At the r2SCAN+rVV10 level, MoO2Cl2 adsorbed on a full inhibitor layer of aniline (bound by aniline → C6H6N* + ½ H2; 4.5 per nm²) on clean TiN(100) surface (simulation cell cross-section 1.78 nm²) (remark: it binds more strongly between the inhibitors; its electronic state is in doubt) shows a minimum interatomic distance between O of the adsorbed molecule and H of the inhibitor layer of 2.52 angstrom, a precursor Mo height above the top non-hydrogen atom of the undisturbed layer of 3.2 angstrom and a total Bader charge of the adsorbed molecule of -0.28 e.
According to r2SCAN+rVV10, tetrakis(dimethylamido)hafnium adsorbed on a full inhibitor layer of 1,2,4-triazole (bound by triazole + OH* → C2H2N3* + H2O; 3.4 per nm²) on amorphous SiO$_{2}$ surface with an OH density of 4.1 nm⁻² (simulation cell cross-section 1.45 nm²) (remark: one patch of a glass that a learned potential made; the slab has a lower form) has a minimum interatomic distance between Hf of the adsorbed molecule and N of the inhibitor layer of 2.48 angstrom, a precursor Hf height above the top non-hydrogen atom of the undisturbed layer of 0.7 angstrom and a total Bader charge of the adsorbed molecule of 0.02 e.